Computed values

At the r²SCAN+rVV10 level, TlPrTe2 [#166] shows a ρ of 6.86 g/cm^3 and an energy above the convex hull of competing phases of -23 meV per atom. In experiments on it, the density is 6.76 g/cm³ (α-NaFeO2 type, X-ray density).
At the r²SCAN level, quaternary Heusler MnFeCoGe shows a ρ of 8.82 g/cm^3, an energy above the convex hull of competing phases of 128 meV per atom, a cohesive energy of 4.20 eV/atom and a density of states at the Fermi energy of 0.48 per eV per atom.
According to r²SCAN, Co2Al5 [#194] has a ρ of 4.45 g/cm^3, a cohesive energy of 4.32 eV/atom and a density of states at the Fermi energy of 0.122 per eV per atom. Experimentally, Co2Al5 (P63/mmc) has a density of 4.329 g/cm³ (X-ray).
According to r²SCAN+U, K2WBr6 [P21/c] has a ρ of 4.16 g/cm^3 and an energy above the convex hull of competing phases of -69 meV per atom.